Formula & System & Functional & Remark & Result \\
\hline
bare GaAs (110) substrate & As atom (bonded to 3 H, and to Ga of the surface) of intact adsorbed AsH3, at a coverage of 0.74/nm² & HSE06 ΔSCF on r2SCAN+rVV10 geometries & not checked against measurements & As 3d5/2 core-level shift with respect to As bound to 3 H atoms in gaseous AsH$_3$ -0.78 eV \\
bare In$_{0.5}$Ga$_{0.5}$As (110) substrate & surface As atom (bonded to Ga and In, and to N of the adsorbate; 1.2 Å above the adsorbate-free surface's top heavy atom) beside reacted NF3 (split into F2N (on As) and F (on Ga and In)), at a coverage of 0.69/nm² & PBEsol ΔSCF on r2SCAN+rVV10 geometries & its lab check passed, but had no case like this; the alloy is an ordered stand-in; other products may be lower & XPS chemical shift of As 3d5/2 from the substrate component 0.49 eV \\